First-principles data

## CaLa3Mg4 (space group Pmmm)
r²SCAN results
plasma frequency: 2.36 eV
rms Fermi velocity: 2.77 ×10⁵ m/s
resistivity times mean free path: 26.2 ×10⁻¹⁶ Ω m²
lowest plasma frequency: 1.95 eV
highest plasma frequency: 2.66 eV
resistivity times mean free path along best axis: 23.1 ×10⁻¹⁶ Ω m²